La2MgPdO6 (space group P21/c) by DFT-r2SCAN => magnetic moment 0.00 μB per atom
La₄P₂Cl₃ (space group P3̄m1) by vdW-DF-cx => magnetic moment 0.00 μB per atom
Nb₂PtTe₆ (space group C2/m) by r2SCAN+rVV10 => magnetic moment 0.00 μB per atom
La₆N₅ (space group C2/m) by r2SCAN+rVV10 => magnetic moment 0.10 μB per atom
LaAg₂Sb₂ (space group P4/nmm) by r2SCAN+rVV10 => magnetic moment 0.00 μB per atom
ordered MgTe₀.₂₅Se₀.₇₅ (space group R3m) by DFT-r2SCAN => magnetic moment 0.00 μB per atom
beta-magnesium pyrophosphate by DFT-HSE06 => magnetic moment 0.00 μB per atom
HfPd (space group Cmcm) by DFT-r2SCAN => magnetic moment 0.00 μB per atom
Hf₃Se₂ (space group I4/mmm) by r2SCAN+D4 => magnetic moment 0.00 μB per atom
Be2Sn2As3P (space group C2) by DFT-r2SCAN => magnetic moment 0.00 μB per atom
CoIn₈ (space group P4/nbm) by DFT-r2SCAN (remark: the magnetic order is undecided) => magnetic moment 0.11 μB per atom
La₅SnTe₄ (space group I4/m) by r2SCAN+rVV10 => magnetic moment 0.00 μB per atom